Computed values

crystal  space group  system  method  remark  result
monoclinic HfO₂  -  Mg_Hf–C_O complex, charge +1, spin 1/2, on the O site with 3 Hf at a mean 2.08 Å, about C1 symmetry, nucleus: O with 1 C at 1.43 Å, 2 Hf at 2.19 to 2.21 Å and 1 Mg at 2.46 Å, 1.43 Å from the atom with the most spin  r²SCAN on HSE06 geometries  in a test radical the isotropic part was over 25% off the all-electron value  ¹⁷O Fermi contact term -21.6 MHz; anisotropic part b of the ¹⁷O hyperfine interaction (A∥ = a_iso + 2b) -16.3 MHz
Ru  P6₃/mmc  Arᵢ defect, most favorable site, Ar coordination: 4 Ru, reference state: Ar(g)  PBEsol on rescaled r²SCAN geometries  not checked against measurements; the small cell strains the interstitial, raising its energy  solution energy without ZPE correction 13.77 eV; heat of solution with the ZPE correction calculated in r2SCAN 13.85 eV
hydroxylated α-cristobalite SiO₂(101) (single silanols, 4.9 OH/nm²)  -  band of the bend of OH bonded to Hf (one mode per cell) at the reacting site after the step Hf-O-H* + SiH(NMe2)3 → Hf-O-SiH(NMe2)2* + HNMe2 (earlier: HfCl4 binds at O-H and loses Cl as HCl, then H2O replaces the grafted group's Cl with OH, releasing HCl (three times)), 1.6 nm² supercell  r²SCAN+rVV10  not checked against measurements; the product may have lower forms; less sure, as it couples to atoms that were held  IIR per cell (E ⊥ surface) 8.6 km/mol
Sc at the Σ3 (111)[1-10] symmetric tilt grain boundary in bcc Mo  -  substituting for Mo 2.9 Å from the boundary plane, one solute atom per 0.69 nm²  r2SCAN  this method missed its lab check  solute segregation energy, referenced to a substitutional site in bulk Mo (negative values favour segregation) 0.20 eV
bixbyite In2O3  Ia-3  Cr on In's site, charge +2, spin 1/2, on the In site with 6 O at a mean 2.19 Å, about C2 symmetry, nucleus: O with 1 Cr at 1.73 Å and 2 In at 2.38 to 2.49 Å, 1.73 Å from the atom with the most spin, mean of 2 alike  r²SCAN on HSE06 geometries  in a test radical the isotropic part was over 25% off the all-electron value  ¹⁷O Fermi contact term 8.51 MHz; anisotropic part b of the ¹⁷O hyperfine interaction (A∥ = a_iso + 2b) -7.03 MHz
oxidation of the Si–H bond in SiH₂(OH)-H by peracetic acid in aqueous solution  -  3 additional explicit water molecules, 1 M etchant, stepwise oxidation  ωB97M-V/C-PCM//B3LYP-D4  this method missed its lab check  effective activation Gibbs energy at 25 °C (maximum rise above the lowest preceding minimum, reactants included) 104.7 kJ/mol; log10 of the Eyring rate constant per bond (s⁻¹) at 25 °C and 1 M etchant -5.5
Ir(CH₂CHCH₂)(CO)₂/Ir(100) adsorption system  -  -  optB88-vdW//rev-vdW-DF2  the same calculation in rev-vdW-DF2 missed its lab check  ΔE_form (ref. Ir(s), CH₄(g), H₂O(g), H₂(g)) 3.53 eV
MoN(0001)/w-Al₀.₈₆Sc₀.₁₄N(0001)/MoN(0001) junction in short circuit with Mo termination of both electrodes  -  8-cation-layer monodomain film, minority cations ordered in zigzag chains, sharp interfaces, NiAs-structure MoN electrodes strained to the film lattice  PBEsol on r²SCAN+rVV10 geometries  not checked against measurements  out-of-plane electric field Ez inside the film (negative if antiparallel to P) 3.2 MV/cm
bulkward diffusion of H at Ni(100) (ferromagnetic)  -  H areal density 1.8 nm⁻², from the energetically preferred site in the top 2.15 Å to that 2.15–4.3 Å below the surface  RPBE on rescaled rev-vdW-DF2 geometries  the same calculation in rev-vdW-DF2 missed its lab check  overall ΔE‡ (no ZPE correction) 0.33 eV
amorphous In-Zn oxide (In:Zn = 1:5)  -  O atom (of a hydroxyl; neighbours Zn at 1.99 Å (which has 4 O), Zn at 2.15 Å (4 O), Zn at 2.18 Å (5 O); H at 0.997 Å; 1.0 Å from the defect) at interstitial H (charge +1; as a hydroxyl; nearest metals Zn at 2.2 Å, Zn at 2.4 Å, Zn at 2.6 Å, Zn at 2.7 Å and In at 2.8 Å)  r²SCAN with half a core hole  such values missed their lab check; a learned potential made the glass  O K-edge NEXAFS onset shift referenced to the same atom without the defect 2.36 eV; O K-edge NEXAFS centroid shift referenced to the same atom without the defect 1.19 eV
In-Ga-Zn oxide (amorphous, 3:2:1 metal atomic ratio)  -  In atom (bonded to 5 O; 3.64 Å from the defect) at an O vacancy (charge +2; the missing O was bonded to 1 In, 1 Ga and 1 Zn; nearest metals Ga at 2.1 Å, Zn at 2.1 Å, In at 2.2 Å, Ga at 3.1 Å and Ga at 3.3 Å)  r2SCAN  not checked against measurements; a learned potential made the glass; without the cell's charged background, about 0.2 eV higher per unit of positive charge; with the core hole its sign may differ  initial-state In 1s core-level binding energy shift relative to the In average in the defect-free film 0.48 eV; In 1s binding energy shift without final-state effects, relative to the same atom in the absence of the defect 0.40 eV
one O atom on free-standing graphene with a six-atom hole (one ring) whose 6 rim atoms are replaced by O  -  at the maximum of the minimum-energy path through the sheet  r²SCAN+rVV10  the top is that of leaving the landing site, not of the opening itself; changing places with one of the sheet's atoms may be far easier; within the noise  harmonic frequency of the adsorbate's highest mode (frozen substrate) 37 1/cm; harmonic wavenumber of the guest with the sheet held still (2nd highest mode, negative if imaginary) -45 cm-1; partial-Hessian harmonic wavenumber of the guest, 3rd highest mode, imaginary reported as negative -75 1/cm
an N dangling bond (backed by two Si) with added H near the interface of Si3N4 on the polar faces of Al0.25Ga0.75N  -  5.4 Å into the amorphous Si3N4 from interface 1, the metal face, (0001), of Al0.25Ga0.75N against Si3N4  HSE06  one site in one model; shallow levels aren't counted; a lower structure may be missing; a form with H as a separate proton is probably lower; a stable charge may be missing  stable charge state q for EF anywhere in the Al₀.₂₅Ga₀.₇₅N band gap 0.00 e
amorphous Ga₂O₃  -  Ga atom (bonded to 4 O at 1.85 to 1.91 Å), defect-free quenched configuration #8  r2SCAN  such values missed their lab check; a learned potential made the glass  ⁷¹Ga C_Q 20.3 MHz; quadrupole asymmetry parameter η 0.18
a free-standing (010) film of 6 cation layers cut from polar orthorhombic (Pca21) HfO2  -  polar axis c, 2×1 cell, bare, doped with 2 Al for Hf and 1 O vacancy per 53 Å² cell, dopants in the outermost cation layer at the face with the higher vacuum level before doping  one-shot HSE06 on r²SCAN+rVV10 orbitals and geometries  not checked against measurements  E_sol (α-Al2O3 and m-HfO₂ references) 0.137 eV per Al
zinc-blende InSb  -  Ca_In defect  r²SCAN+rVV10  -  closest calcium–antimony distance, charge state 0 2.97 Å; Δr(Ca) from the lattice site, q = 0 0.84 Å; closest calcium–antimony distance, charge state -1 3.05 Å; Δr(Ca) from the lattice site, q = -1 2.40 Å
wurtzite GaN  -  V_Ga–Be_Ga complex, charge -2, spin 1, about C1 symmetry, nucleus: Ga with 4 N at 1.92 to 1.97 Å, 1.92 Å from the atom with the most spin  HSE06  -  site spin magnetisation (Voronoi-cell integration) -0.004 electrons; s contribution to the site's PAW-sphere spin magnetisation -0.007 electrons; integrated p spin density inside the atomic PAW sphere -0.012 electrons; Nd↑ − Nd↓ in the atom's PAW sphere 0.009 electrons
In-Ga-Zn oxide (amorphous, 1:4:1 metal atomic ratio)  -  In atom (bonded to 5 O at 1.99 to 2.55 Å), defect-free quenched configuration #3  r2SCAN  such values missed their lab check, which had only other elements; a learned potential made the glass  ¹¹⁵In nuclear quadrupole coupling constant (C_Q) -343 MHz; quadrupole asymmetry parameter η 0.55
amorphous Ga-Zn oxide (Ga:Zn = 1:5)  -  Ga atom (bonded to 4 O; 3.16 Å from the defect) at an O vacancy holding one H (charge -1; as H on metal; the missing O was bonded to 1 Ga and 3 Zn; nearest metals Ga at 1.6 Å, Zn at 1.8 Å, Zn at 2.1 Å, Zn at 2.7 Å and Ga at 3.2 Å)  r2SCAN  not checked against measurements; a learned potential made the glass; metals trap two of the electrons, and in HSE06 such forms are almost never as stable as charge +1; without the cell's charged background, about 0.2 eV higher per unit of positive charge; with the core hole its sign may differ  initial-state Ga 1s core-level binding energy shift relative to the Ga average in the defect-free film -0.27 eV; Ga 1s binding energy shift without final-state effects, relative to the same atom in the absence of the defect 0.02 eV
InN(0001) surface with hydrogen adatoms  -  reaction In(CH3)3(g) + H* → In(CH3)2* + CH4(g) (exchange with a surface group; the molecule's C atom bonds to the surface group's H atom, and the rest of the molecule stays on the surface) at a surface In atom, H on 3 of every 4 surface atoms, 1.30 nm² slab cell  r²SCAN+rVV10  not checked against measurements; a carrier lies partly on the slab's underside; other bonds change too; the product isn't quite the equation's  Ea,rev (from adsorbed products) 1.87 eV
initially bare α-Al2O3(0001), then modified (O replaced by 2 Cl: 2.9 per nm²)  -  recoil ejection of Cl from the surface, kick along the outward normal to the Cl atom, which has 2 Cl-Al bonds to the surface and lies 0.24 Å below the highest atom, 1.37 nm² cell at 0 K  r²SCAN molecular dynamics  not checked against measurements; the fragment may still share charge with the slab where its flight was stopped  threshold energy for recoil ejection 7.69 eV; recoil threshold in units of the frozen-atom removal energy 1.35
hydroxylated monoclinic ZrO₂ (001) facet with 7.5 μ-OH groups per nm²  -  C atom (in C5H7O2; bonded to O and 2 C; one of 2 alike) of reacted acetylacetone (enol) (split into C5H7O2 (on Zr) and H (on O)), coverage 0.93 × 10¹⁴ cm⁻²  HSE06 ΔSCF on r²SCAN+rVV10 geometries  not checked against measurements; other products may be lower  C 1s CLS relative to the C bonded to O and 2 C in gas-phase acetylacetone (Hacac), with C–O bond 1.25 Å and C–C bonds 1.43 to 1.50 Å -1.07 eV
B- and P-doped silica glass with B:P:Si = 3:2:14 (simulated as Si₂₈B₆P₄O₇₅)  -  reaction Si-O + HBr → Si-Br + H-O of one molecule with one Si-O bond, attack on the Si of an SiO4 unit at one 1.62 Å bond chosen for a low saddle point, leaving O shared by 2 Si with a bridging angle of 137°  transition-state theory on r²SCAN+rVV10  not checked against measurements; the glass is a bond-switching model; rough, as the saddle's unstable mode wasn't resolved; no tunnelling or back reaction  lg A at 900 °C (prefactor A in s⁻¹, incl. ZPVE contribution) 10.4
Si(100)-(2×1), with one H on each dimer atom  -  reaction Si-H* + Ge2H6 → Si-GeH3* + GeH4 (ligand exchange on a hydrogen-ended surface; GeH3 = germyl), 1.18 nm² cell  transition-state theory on HSE06-D3(BJ)//r²SCAN+rVV10  not checked against measurements  log10 of the reaction rate per free site (s⁻¹) from the gas phase at 1 Torr and 100 °C -23.7; log10 of the reaction rate per free site (s⁻¹) from the gas phase at 1 Torr and 200 °C -18.3; log10 of the reaction rate per free site (s⁻¹) from the gas phase at 1 Torr and 300 °C -14.7; log10 of the reaction rate per free site (s⁻¹) from the gas phase at 1 Torr and 400 °C -12.2; log10 of the rate constant (s⁻¹) for reaction from the adsorbed state at 100 °C -19.1; log10 of the rate constant (s⁻¹) for reaction from the adsorbed state at 200 °C -12.3
amorphous Ga-Zn oxide (Ga:Zn = 1:1)  -  O atom (neighbours Zn at 1.90 Å (which has 4 O), Zn at 1.91 Å (4 O), Zn at 1.93 Å (4 O)), defect-free, quenched sample 6, 1 eV broadening, energy scale calibrated to ZnO's measured peak  r²SCAN with half a core hole  not checked against measurements; a learned potential made the glass  peak absorption cross section at the oxygen K edge (1st peak out of 5) 1.01 Mb; O K-edge XAS peak cross-section (peak 2 of 5) 0.90 Mb; O K-edge absorption cross section at the 3rd of 5 peaks 0.77 Mb; cross section at the 4th of 5 maxima in the O K-edge XANES 0.74 Mb; cross section at the 5th of 5 maxima in the O K-edge XANES 0.44 Mb
gaseous FNO2  -  name: nitryl fluoride  binary-encounter-Bethe (BEB) theory on G0W0 levels//ωB97X-D3(BJ)  not checked against measurements  electron-impact ionisation rate coefficient for Maxwellian electrons at kT = 2 eV 1.9e-17 m³/s; electron-impact ionisation rate coefficient for Maxwellian electrons at kT = 3 eV 2.8e-16 m³/s; electron-impact ionisation rate coefficient for Maxwellian electrons at kT = 5 eV 3e-15 m³/s; electron-impact ionisation rate coefficient for Maxwellian electrons at kT = 10 eV 2.3e-14 m³/s
bare Al(111)  -  C atom (in C8H13Pt; bonded to 3 H and C) of the adsorbed product of the step Pt(MeCp)Me3 → Pt(MeCp)Me2* + Me*, coverage 0.91 per nm²  r²SCAN+rVV10  the product may have lower forms  length of the C–H bond 1.09 Å; C–C bond length 1.49 Å; height h above the top non-H atom of the adsorbate-free slab 4.8 Å
α-quartz GeO₂  P3₁21  Y_Ge–Y_Ge complex, charge 0, atom: Y with 7 O at 2.10 to 3.02 Å, part of the defect  r2SCAN  -  ground-state partial charge on yttrium from Bader analysis 2.25 e
COH(a) → OH(a) + C(a) on the rhodium (100) surface  -  -  r²SCAN+rVV10//rev-vdW-DF2  the same calculation in rev-vdW-DF2 missed its lab check  forward activation barrier from the adsorbed reactant 1.15 eV
Ge(100)-(2×1):H with one H on each dimer atom  -  etch step (*Ge)2GeI2 + I(g) → (*Ge)GeI3 + *Ge• (I• breaking the Ge-Ge back bond; once the site has reacted with 1 HI), surface unit cell of 1.28 nm²  r²SCAN+rVV10  this method missed its lab check on barriers; a structure isn't fully relaxed; its electronic state is in doubt; semilocal DFT tends to lower or remove radicals' barriers; the saddle may be that of another motion; without the halogen atom's spin-orbit coupling  transition state energy with respect to the separated reactants -0.62 eV
SiF₂I₂(ads) → SiF₂I(ads) + I(ads) on hexagonal MoSi₂(10-11) (Si termination)  -  -  rev-vdW-DF2  not checked against measurements; the surface itself rearranges  reaction energy for separately adsorbed reactants and products -1.44 eV
amorphous InGaZnO₄  -  O atom (neighbours Ga at 1.90 Å (which has 4 O), Zn at 2.00 Å (4 O), Zn at 2.06 Å (3 O), Zn at 2.10 Å (4 O); 3.1 Å from the defect) at an O vacancy holding one H (charge 0; as H on metal; the missing O was bonded to 3 In and 1 Zn; nearest metals Zn at 1.8 Å, In at 1.9 Å, In at 2.3 Å, In at 2.3 Å and Ga at 3.5 Å)  r2SCAN  not checked against measurements; a learned potential made the glass; it may ionize in a larger cell; this form is never the stable one in HSE06  contact hyperfine parameter for O-17 -81.1 MHz; smallest-magnitude principal value of the ¹⁷O hyperfine tensor -76.3 MHz; intermediate-magnitude principal value of the ¹⁷O hyperfine tensor -76.3 MHz; ¹⁷O hyperfine coupling Azz (largest-magnitude principal value) -90.6 MHz